Simulation summary

According to ωB97M-V//ωB97X-D3(BJ), the gas-phase oxidative addition Rh(acac)(CO) + HBr → RhH(acac)Br(CO) (acac: acetylacetonate) (remark: this method missed its lab check on transition metals' reaction enthalpies) has an enthalpy of reaction at 298 K of -137.9 kJ/mol, a molar Gibbs energy change on reaction at 100 °C and a pressure of 1 bar of -82.9 kJ/mol, a molar Gibbs energy change on reaction at 200 °C and a pressure of 1 bar of -67.7 kJ/mol, a molar Gibbs energy change on reaction at 300 °C and a pressure of 1 bar of -52.7 kJ/mol and a molar Gibbs energy change on reaction at 400 °C and a pressure of 1 bar of -37.7 kJ/mol.

According to PW6B95-D3(BJ)//ωB97X-D3(BJ), SiF4 + (CH3)2NNH2 → SiF3NHN(CH3)2 + HF (gas-phase protonolysis) has an enthalpy of reaction at 298 K of 64.6 kJ/mol.

At the ωB97M-V//ωB97X-D3(BJ) level, the gas-phase protolysis SiH(CH3)3 + HBr → SiHBr(CH3)2 + CH4 shows an enthalpy of reaction at 298 K of -103.9 kJ/mol, a molar Gibbs energy change on reaction at 100 °C and a pressure of 1 bar of -105.0 kJ/mol, a molar Gibbs energy change on reaction at 200 °C and a pressure of 1 bar of -105.1 kJ/mol, a molar Gibbs energy change on reaction at 300 °C and a pressure of 1 bar of -105.0 kJ/mol and a molar Gibbs energy change on reaction at 400 °C and a pressure of 1 bar of -104.7 kJ/mol.

According to PBE0-D3(BJ)//ωB97X-D3(BJ), Zr(N(CH3)2)4(g) + N2H4(g) → Zr(N(CH3)2)3(NH2NH)(g) + HN(CH3)2(g) (remark: the same calculation in ωB97M-V missed its lab check on transition metals' reaction enthalpies) has an enthalpy of reaction at 298 K of -24.1 kJ/mol.

At the r2SCAN-D4//ωB97X-D3(BJ) level, the vapor-phase oxidative addition (OA) step Co(CH2CHCH2)(CO)2 + CH3CH2I → Co(CH2CHCH2)(C2H5)I(CO)2 (remark: the same calculation in ωB97M-V missed its lab check on transition metals' reaction enthalpies; the path may end in a higher isomer of the product) shows an enthalpy of reaction at 298 K of -53.0 kJ/mol.

According to r2SCAN-D4//ωB97X-D3(BJ), the gas-phase ligand exchange Ni(acac)2 + AlH(CH3)2 → NiH(acac) + Al(acac)(CH3)2 (acac: acetylacetonate) (remark: not checked against measurements; a ground state's spin is unsure) has an enthalpy of reaction at 298 K of -90.0 kJ/mol.

At the PW6B95-D3(BJ)//ωB97X-D3(BJ) level, the gas-phase oxidative addition CoH(PF3)3 + NH3 → CoH2(NH2)(PF3)3 (remark: the same calculation in ωB97M-V missed its lab check on transition metals' reaction enthalpies; a species has a lower, rearranged form; the path may end in a higher isomer of the product; a species is a high-lying quintet, not what would really form) shows an enthalpy of reaction at 298 K of 277.5 kJ/mol.

At the PBE0-D3(BJ)//ωB97X-D3(BJ) level, the gas-phase protolysis B(CH3)3 + CH3OH → B(CH3)2(OCH3) + CH4 shows an enthalpy of reaction at 298 K of -138.0 kJ/mol.

At the PBE0-D3(BJ)//ωB97X-D3(BJ) level, the gas-phase ligand exchange RhCl3 + SiH(CH3)3 → RhHCl2 + SiCl(CH3)3 (remark: not checked against measurements; a ground state's spin is unsure) shows an enthalpy of reaction at 298 K of -140.4 kJ/mol.

At the PBE0-D3(BJ)//ωB97X-D3(BJ) level, SiH(CH3)2(OCH3) + CH3OH → SiH(CH3)(OCH3)2 + CH4 (gas-phase protonolysis) shows an enthalpy of reaction at 298 K of -108.0 kJ/mol.

According to PW6B95-D3(BJ)//ωB97X-D3(BJ), the gas-phase protolysis RhCl(CO)2 + CH3CH2OH → Rh(CH3CH2O)(CO)2 + HCl (remark: the same calculation in ωB97M-V missed its lab check on transition metals' reaction enthalpies) has an enthalpy of reaction at 298 K of 51.8 kJ/mol.

According to r2SCAN-D4//ωB97X-D3(BJ), the gas-phase ligand exchange MoF6 + In(CH3)3 → Mo(CH3)F5 + In(CH3)2F (remark: not checked against measurements) has an enthalpy of reaction at 298 K of 17.3 kJ/mol.

According to PBE0-D3(BJ)//ωB97X-D3(BJ), the gas-phase ligand exchange MoCp2Cl2 + Si2H6 → MoHCp2Cl + SiH3SiH2Cl (remark: not checked against measurements) has an enthalpy of reaction at 298 K of -43.0 kJ/mol.

According to r2SCAN-D4//ωB97X-D3(BJ), the gas-phase ligand exchange PtH2(CH3)Cp + BH3 → PtH3Cp + BH2CH3 (remark: not checked against measurements) has an enthalpy of reaction at 298 K of -85.1 kJ/mol.

According to r2SCAN-D4//ωB97X-D3(BJ), the gas-phase reaction of InCl3 with HN(CH3)2 to form In(N(CH3)2)Cl2 by proton transfer and HCl elimination has an enthalpy of reaction at 298 K of 87.2 kJ/mol.

At the PBE0-D3(BJ)//ωB97X-D3(BJ) level, the gas-phase ligand metathesis Co(acac)2 + SiCl4 → Co(acac)Cl + SiCl3OC(CH3)(CHC(CH3)(O)) (acac: acetylacetonate) (remark: not checked against measurements) shows an enthalpy of reaction at 298 K of 57.5 kJ/mol.

At the ωB97M-V//ωB97X-D3(BJ) level, the gas-phase ligand exchange Hf(CH3)2Cl2 + Al(CH3)3 → Hf(CH3)3Cl + Al(CH3)2Cl (remark: not checked against measurements) shows an enthalpy of reaction at 298 K of 34.3 kJ/mol, a molar Gibbs energy change on reaction at 100 °C and a pressure of 1 bar of 27.5 kJ/mol, a molar Gibbs energy change on reaction at 200 °C and a pressure of 1 bar of 25.8 kJ/mol, a molar Gibbs energy change on reaction at 300 °C and a pressure of 1 bar of 24.1 kJ/mol and a molar Gibbs energy change on reaction at 400 °C and a pressure of 1 bar of 22.4 kJ/mol.

According to PBE0-D3(BJ)//ωB97X-D3(BJ), the addition RuOF4(g) + SiH4(g) → RuH(SiH3O)F4(g) (remark: not checked against measurements; spin-contaminated; a species has a lower, rearranged form) has an enthalpy of reaction at 298 K of 19.2 kJ/mol.

According to r2SCAN-D4//ωB97X-D3(BJ), the gas-phase protolysis TaH(NH2)2Cp2 + NH3 → Ta(NH2)3Cp2 + H2 (remark: the same calculation in ωB97M-V missed its lab check on transition metals' reaction enthalpies) has an enthalpy of reaction at 298 K of -26.1 kJ/mol.

According to PBE0-D3(BJ)//ωB97X-D3(BJ), the gas-phase ligand exchange Ru(dmpd)2 + AlCl3 → Ru(dmpd)Cl + Al(dmpd)Cl2 (dmpd: 2,4-dimethylpentadienyl) (remark: not checked against measurements) has an enthalpy of reaction at 298 K of 124.4 kJ/mol.

At the PW6B95-D3(BJ)//ωB97X-D3(BJ) level, the gas-phase reaction of TaBr5 with CH3CH(CH3)OH to form Ta(CH3CH(CH3)O)Br4 by proton transfer and HBr elimination (remark: the same calculation in ωB97M-V missed its lab check on transition metals' reaction enthalpies) shows an enthalpy of reaction at 298 K of -42.3 kJ/mol.

According to ωB97M-V//ωB97X-D3(BJ), the bimolecular gas-phase exchange WHBr4 + SiH4 → WH2Br3 + SiH3Br (remark: not checked against measurements; strong spin-orbit coupling is left out) has an enthalpy of reaction at 298 K of -8.8 kJ/mol, a molar Gibbs energy change on reaction at 100 °C and a pressure of 1 bar of -21.2 kJ/mol, a molar Gibbs energy change on reaction at 200 °C and a pressure of 1 bar of -25.0 kJ/mol, a molar Gibbs energy change on reaction at 300 °C and a pressure of 1 bar of -29.1 kJ/mol and a molar Gibbs energy change on reaction at 400 °C and a pressure of 1 bar of -33.2 kJ/mol.

According to PW6B95-D3(BJ)//ωB97X-D3(BJ), the vapor-phase conversion of SiCl(CH3)3 and CH3 into SiCl(CH2)(CH3)2 and CH4 by an abstraction mechanism has an enthalpy of reaction at 298 K of -15.6 kJ/mol.

At the PW6B95-D3(BJ)//ωB97X-D3(BJ) level, the gas-phase abstraction Ru(EtCp)2 + F → Ru(cyclo[C(CHCH3)CHCHCHCH])(EtCp) + HF (remark: the same calculation in ωB97M-V missed its lab check on transition metals' reaction enthalpies) shows an enthalpy of reaction at 298 K of -189.7 kJ/mol.

At the ωB97M-V//ωB97X-D3(BJ) level, the bimolecular gas-phase exchange RhCl(CO)2 + Ga(CH3)3 → Rh(CH3)(CO)2 + Ga(CH3)2Cl (remark: not checked against measurements) shows an enthalpy of reaction at 298 K of -11.6 kJ/mol, a molar Gibbs energy change on reaction at 100 °C and a pressure of 1 bar of -14.4 kJ/mol, a molar Gibbs energy change on reaction at 200 °C and a pressure of 1 bar of -15.3 kJ/mol, a molar Gibbs energy change on reaction at 300 °C and a pressure of 1 bar of -16.2 kJ/mol and a molar Gibbs energy change on reaction at 400 °C and a pressure of 1 bar of -17.1 kJ/mol.

According to r2SCAN-D4//ωB97X-D3(BJ), ligand exchange between Si(OCH3)4 and SiH3N(CH3)2 to give Si(N(CH3)2)(OCH3)3 and SiH3OCH3 in the gas phase (remark: not checked against measurements) has an enthalpy of reaction at 298 K of 6.2 kJ/mol.

At the r2SCAN-D4//ωB97X-D3(BJ) level, the gas-phase oxidative addition Cu(hfac) + CH3CH2I → Cu(C2H5)(hfac)I (hfac: hexafluoroacetylacetonate) (remark: the same calculation in ωB97M-V missed its lab check on transition metals' reaction enthalpies; a species has a lower, rearranged form) shows an enthalpy of reaction at 298 K of -120.0 kJ/mol.

At the r2SCAN-D4//ωB97X-D3(BJ) level, TiBr4 + CH3SH → Ti(CH3S)Br3 + HBr (gas-phase protonolysis) (remark: the same calculation in ωB97M-V missed its lab check on transition metals' reaction enthalpies) shows an enthalpy of reaction at 298 K of 44.3 kJ/mol.

According to r2SCAN-D4//ωB97X-D3(BJ), the gas-phase protolysis Ir(EtCp)(CO)2 + HCl → IrCl(CO)2 + EtCpH (EtCpH: 1-ethylcyclopentadiene) (remark: the same calculation in ωB97M-V missed its lab check on transition metals' reaction enthalpies) has an enthalpy of reaction at 298 K of 85.2 kJ/mol.

According to r2SCAN-D4//ωB97X-D3(BJ), the gas-phase oxidative addition IrCp + CH3CH2I → Ir(C2H5)CpI (remark: the same calculation in ωB97M-V missed its lab check on transition metals' reaction enthalpies; strong spin-orbit coupling is left out) has an enthalpy of reaction at 298 K of -386.5 kJ/mol.

At the r2SCAN-D4//ωB97X-D3(BJ) level, the bimolecular gas-phase exchange CuI + SiH2Cl2 → CuH + SiHCl2I (remark: not checked against measurements) shows an enthalpy of reaction at 298 K of 77.0 kJ/mol.

According to CCSD(T)//ωB97X-D3(BJ), InCl2I + HI → InClI2 + HCl (gas-phase protonolysis) has an enthalpy of reaction at 298 K of -32.2 kJ/mol.